Simulation summary

| crystal | symmetry | system | functional | remark | result |
|---|---|---|---|---|---|
| PbZr2C MAX phase (11-20) | - | 8.4 Å thick film | DFT-HSE06 | - | work function 3.47 eV |
| ZnHg3Te4 (11-20) | No. 160 | 11.3 Å thick film | PBEsol+D3 | - | ionization potential 4.94 eV |
| FeRuCaP2 | No. 119 | point defect Fe_i⁰, relative to the pure elements, supercell of 25 atoms | DFT-PBEsol | doubtful | formation enthalpy 2.69 eV |
| Sn4GaMg3Sr2 | No. 115 | point defect V_Sn⁰ (site 3 of 3), calculated in a cell of 30 atoms | DFT-r2SCAN | - | average outward movement of the atoms coordinating the defect site -0.567 angstrom; displacement d_max of the most displaced host atom 1.251 angstrom |
| scheelite-type MoSrO4 | - | point defect Co_Mo, site fraction 1/8 | DFT-r2SCAN | - | lattice parameter a 5.394 angstrom; lattice parameter c 12.01 angstrom; ⟨d⟩ from the doped site to its 4 NNs 1.676 angstrom; change in average atomic volume -0.446 % |
| WTi2CaO8 (100) | No. 12 | 3.5 Å thick film | HISS | doubtful: it includes the strain energy of another functional's geometry | γ_surf 1.50 J m⁻² |
| Ti2HfC3 | No. 139 | - | MACE-MPA-0 (machine-learned potential) | - | GH 192.1 GPa; VRH Young's modulus 456.7 GPa; elastic constant C11 491.7 GPa; elastic constant C12 139.5 GPa; elastic constant C13 94.03 GPa; elastic constant C33 561.2 GPa |
| Mn4NbP2 (001) | No. 136 | 7.2 Å thick film | DFT-PBEsol | - | work function 4.56 eV |